Q: What does DFT-r2SCAN give for La₄InSnN (Cmcm)?
A: The N 2p projected DOS at the Fermi level (states/eV per N atom) is 0.021.

Task: estimate the DFT-r2SCAN result for YNi₂B (P6₂22).
Answer: Im ε_inter at ħω = 3 eV 13 and Im ε_inter at ħω = 5 eV 8.4